Computed values

1. hexagonal Na₂Zn₂GeSn (space group P-6m2): SCAN+rVV10 (remark: doubtful) DOS near EF (about ±0.2 eV) 0.329 states/eV per atom
2. ZnHg4SSe4 (space group Imm2): DFT-r2SCAN mass density 7.390 g/cm3, mean nearest-neighbour distance 2.586 Å, unit cell dimension a 4.223 Å, lattice constant b 4.250 Å, unit-cell parameter c 30.44 Å, average Hg-site bond length (4 nearest neighbors) 2.654 Å
3. hexagonal Y₃Pt₂NiGa₃ (space group P-62m): PET-OMat-S (machine-learned potential) Hill shear modulus 31.75 GPa, Young's modulus E in the Hill approximation 85.99 GPa, elastic stiffness c11 137.4 GPa, elastic stiffness c12 63.33 GPa, elastic stiffness c13 92.89 GPa, elastic stiffness c33 113.5 GPa
4. 3R-MoSe2 (space group R3m): HSE06+D3 mean atomic volume 20.1 Å3/atom
5. monoclinic In₃Ga₃P₅Bi (space group Cm): HSEsol calculated band-gap energy 0.55 eV
6. orthorhombic Ti₂CuAl (space group Amm2): PET-OMAD-S (machine-learned potential) (remark: without LO-TO splitting) top zone-centre optical mode 390 cm^-1
7. tetragonal SrCa₂Zn (space group P4mm): DFT-HSE06 lowest zone-center optical phonon frequency (negative if imaginary) 74.12 cm^-1
8. B3 aluminum phosphide, +3% equibiaxial strain in (111): DFT-HSE06 calculated minimum direct band gap 3.444 eV [experiment: unstrained AlP (zincblende, F-43m): smallest direct gap = 3.62 eV (300 K, excitonic gap, photoluminescence)]
9. orthorhombic La₅YSnSiC₂ (space group Immm): PET-MAD-S 1.6 (machine-learned potential) ΔEf -0.52 eV per atom
10. orthorhombic ZrTiSi₂ (space group Amm2): RPA@r2SCAN ZrSi–TiSi mixing energy (Cmcm endmembers as reference) 35.97 meV per atom
11. orthorhombic CsKAuSb (space group Ama2): DFT-HSE06 calculated band-gap energy 1.82 eV
12. Al3BN2P2 (space group Cm): DFT-HSE06 (remark: without LO-TO splitting) top zone-centre optical mode 782 cm^-1
13. trigonal TaHfMoS₆ (space group P3m1), in the TaTiMoS₆ lattice: DFT (LDA) DOS near EF (about ±0.2 eV) 0.365 states/eV per atom
14. trigonal TiWNi₂Zn₂ (space group P-3m1): DFT-HSE06 (remark: without LO-TO splitting) top zone-centre optical mode 300 cm^-1
15. hexagonal LaGaAl (space group P-6m2): PET-OMat-S (machine-learned potential) elastic stiffness c44 54.43 GPa, VRH Poisson's ratio 0.195, aggregate compressional wave velocity VP 4.910 km/s, polycrystalline shear wave velocity 3.022 km/s, elastic Debye temperature θD 341.1 K
16. tetragonal HfTiNb₂Ge₂ (space group I4mm): DFT-PBEsol bulk modulus B 158 GPa
17. CaAgSiGe2 (space group I4mm): PET-OMat-S (machine-learned potential) lowest zone-center optical phonon frequency (negative if imaginary) 81.19 cm^-1
18. monoclinic Ca₄P₂IBr (space group P2/m): PBEsol+SOC lowest zone-center optical phonon frequency (negative if imaginary) 57.09 cm^-1
19. cubic Be₄IrAl (space group F-43m): DFT-r2SCAN ΔEf -0.64 eV per atom
20. rhombohedral In₄Ga₃N₂As₅ (space group R3m): DFT-r2SCAN DOS near EF (about ±0.4 eV) 0.122 states/eV per atom
21. cubic Ba₃MgO (space group Pm-3m), (001) in-plane biaxial strain of +2%, no out-of-plane cell relaxation: SOGGA lowest zone-center optical phonon frequency (negative if imaginary) -47.09 cm^-1
22. orthorhombic dipotassium diselenide (space group Immm): evGW@r2SCAN calculated minimum direct band gap 4.292 eV
23. Mo8CuAg (space group P-1): EAM (force field) Hill shear modulus 99.37 GPa, Young's modulus E in the Hill approximation 254.0 GPa, maximum phonon frequency at Γ (simulation cell) 273.1 cm^-1, Mo₄Ag–Mo₄Cu mixing energy (I4/m endmembers as reference) 8.080 meV per atom, VRH Poisson's ratio 0.278, aggregate compressional wave velocity VP 5.711 km/s
24. orthorhombic V₄AlMo₃ (space group Fmmm): SevenNet-0 (machine-learned potential) Hill shear modulus 24.35 GPa, Young's modulus E in the Hill approximation 70.11 GPa, VRH Poisson's ratio 0.440, aggregate compressional wave velocity VP 5.574 km/s, polycrystalline shear wave velocity 1.826 km/s, elastic Debye temperature θD 252.3 K